Computed values

| Formula | Symmetry | Theory | net magnetization [Bohr magnetons per atom] |
|---|---|---|---|
| LiSn2P2 | P-3m1 | DFT (r2SCAN) | 0.0 |
| TiAgAu2Sn2 | I-42d | DFT (r2SCAN) | 0.0 |